First-principles data

At the hybrid DFT (HSE06) level, an Ir interstitial defect (Ir<sub>i</sub>) in α-Al<sub>2</sub>O<sub>3</sub> (#167) (charge +2, spin 1/2, about Ci symmetry, nucleus: Al with 6 O at 1.81 to 1.99 Å, 3.75 Å from the atom with the most spin, mean of 2 alike) (remark: the isotropic part lacks core polarization) shows an isotropic ²⁷Al hyperfine coupling a of 8.67 MHz and an axial ²⁷Al hyperfine coupling b (A∥ = a + 2b) of 1.30 MHz.

According to PBEsol on HSE06 geometries, Ge replacing Al next to Ga replacing Al (GeAl–GaAl) in AlN (charge 0, spin 1/2, about Cs symmetry, nucleus: Al with 4 N at 1.86 to 1.89 Å, 3.19 Å from the atom with the most spin) (remark: this charge is never the stable one; the isotropic part lacks core polarization) has an isotropic ²⁷Al hyperfine coupling a of 22.8 MHz and an axial ²⁷Al hyperfine coupling b (A∥ = a + 2b) of 1.73 MHz.

At the DD-PBE0 on HSE06 geometries level, Al on Si's site next to F on C's site in 4H-SiC (P63mc) (4H polytype, charge +1, spin 1/2, on the hexagonal site of Si and the quasi-cubic site of C, about Cs symmetry, nucleus: Al with 3 C at 1.93 to 1.95 Å and 1 F at 1.95 Å, part of the defect, 3.43 Å from the atom with the most spin) (remark: this charge is never the stable one; the isotropic part lacks core polarization) shows an isotropic ²⁷Al hyperfine coupling a of 7.29 MHz and an axial ²⁷Al hyperfine coupling b (A∥ = a + 2b) of 3.23 MHz.